Compound; Case; Theory; Remark; Total in-plane IR intensity per cell (both components added) [km/mol]
α-cristobalite SiO2(101) with 4.9 single silanols per nm²; band of the bend of OH bonded to Si (2 modes per cell) at the reacting site before the step O-HfI3* + NH3 → O-HfI2(NH2)* + HI (earlier: HfI4 binds at O-H and loses I as HI), 1.6 nm² cell; DFT (PBEsol); "not checked against measurements; rough, from few k-points"; 220